Calculated properties

a-In–Ga–Zn–O with cation ratio In:Ga:Zn = 1:4:1, O atom (neighbours Ga at 1.92 Å (which has 4 O), Zn at 2.13 Å (4 O), In at 2.14 Å (6 O), In at 2.16 Å (5 O); 3.77 Å from the defect) at an O vacancy holding two H (charge 0; as two H on metals; the missing O was bonded to 2 Ga and 1 Zn; nearest metals Ga at 1.8 Å, Ga at 2.4 Å, Zn at 2.6 Å, Ga at 3.0 Å and Ga at 3.6 Å)
functional: LAK on r2SCAN geometries
remark: such values missed their lab check; a learned potential made the glass; includes a lasting rearrangement of the glass
quadrupole coupling C_Q of ¹⁷O: 2.66 MHz
field-gradient asymmetry η: 0.05

amorphous In-Ga mixed oxide with a molar In-to-Ga ratio of 2:1, O atom (bonded to 4 In; 3.78 Å from the defect) at interstitial H (charge -1; as a hydroxyl; nearest metals In at 2.4 Å, Ga at 2.4 Å, In at 2.6 Å, In at 2.6 Å and In at 3.1 Å)
functional: LAK on r2SCAN geometries
remark: such values missed their lab check; a learned potential made the glass; metals trap two of the electrons, and in HSE06 such forms are almost never as stable as charge +1; includes a lasting rearrangement of the glass
quadrupole coupling C_Q of ¹⁷O: 1.89 MHz

amorphous Ga-Zn mixed oxide with a molar Ga-to-Zn ratio of 1:2, O atom (bonded to 2 Ga and 1 Zn; 3.43 Å from the defect) at an O vacancy holding two H (charge +2; as one H on metal and a hydroxyl; the missing O was bonded to 4 Zn; nearest metals Zn at 1.8 Å, Zn at 1.9 Å, Zn at 2.1 Å, Zn at 2.4 Å and Zn at 3.4 Å)
functional: HSE06 on r2SCAN geometries
remark: such values missed their lab check; a learned potential made the glass
quadrupole coupling C_Q of ¹⁷O: 4.82 MHz

a-In–Ga–Zn–O with cation ratio In:Ga:Zn = 1:1:4, O atom (bonded to 1 In and 3 Zn; 3.11 Å from the defect) at interstitial H (charge -1; as H on metal; nearest metals Zn at 1.6 Å, Ga at 2.2 Å, Ga at 2.6 Å, Ga at 3.0 Å and Zn at 3.1 Å)
functional: HSE06 on r2SCAN geometries
remark: such values missed their lab check; a learned potential made the glass; usually not the lowest form at this charge; includes a lasting rearrangement of the glass
quadrupole coupling C_Q of ¹⁷O: -3.84 MHz

a-In–Ga–Zn–O with cation ratio In:Ga:Zn = 2:1:3, O atom (bonded to 2 In and 2 Zn at 1.93 to 2.22 Å), no defects, quench #3
functional: r2SCAN with semicore states
remark: such values missed their lab check; a learned potential made the glass
quadrupole coupling C_Q of ¹⁷O: 1.87 MHz

amorphous form of Ga$_2$O$_3$, O atom (bonded to 3 Ga; 3.68 Å from the defect) at interstitial H (charge -1; as a hydroxyl; nearest metals Ga at 2.4 Å, Ga at 2.4 Å, Ga at 2.5 Å, Ga at 3.0 Å and Ga at 3.2 Å)
functional: HSE06 on r2SCAN geometries
remark: such values missed their lab check; a learned potential made the glass; metals trap two of the electrons
quadrupole coupling C_Q of ¹⁷O: 4.90 MHz

amorphous In-Ga mixed oxide with a molar In-to-Ga ratio of 1:5, O atom (bonded to 3 Ga; 3.92 Å from the defect) at an O vacancy (charge +2; the missing O was bonded to 3 Ga; nearest metals Ga at 1.6 Å, Ga at 2.0 Å, Ga at 2.1 Å, In at 2.9 Å and Ga at 3.6 Å)
functional: HSE06 on r2SCAN geometries
remark: such values missed their lab check; a learned potential made the glass
quadrupole coupling C_Q of ¹⁷O: 6.45 MHz

amorphous Ga-Zn mixed oxide with a molar Ga-to-Zn ratio of 1:1, O atom (bonded to 1 Ga and 3 Zn; 3.08 Å from the defect) at interstitial H (charge +1; as a hydroxyl; nearest metals Zn at 2.4 Å, Zn at 2.4 Å, Zn at 2.4 Å, Zn at 2.7 Å and Ga at 2.7 Å)
functional: LAK on r2SCAN geometries
remark: such values missed their lab check; a learned potential made the glass; the sign means little, as η is near 1
quadrupole coupling C_Q of ¹⁷O: -2.79 MHz